DFT results

## NiPd3Se4 (space group P42/m, tetragonal)
r2SCAN meta-GGA results
unit cell dimension a: 6.718 Å
c-axis length: 6.877 Å

## Al4As2BiGa8Sb9 (space group Pm, monoclinic), small pair separation
CAM-B3LYP+SOC results
calculated width of the largest electronic gap close to EF: 1.783 eV
calculated E_gap (HOMO-LUMO): 1.783 eV

## HfVS4 (space group P-3m1)
r2SCAN meta-GGA results
density of states within about 0.4 eV of the Fermi energy: 0.376 states/eV per atom
spin polarisation in the vicinity of the Fermi level: 87.63 %
largest single-site spin moment (m_max): 1.266 Bohr magnetons

## IrRh7 (space group Fm-3m, cubic), neutral Va(Rh) (next to 2 Ir and 10 Rh), cell size N_atoms = 32
N12 results
density of states within about 0.4 eV of the Fermi energy: 1.435 states/eV per atom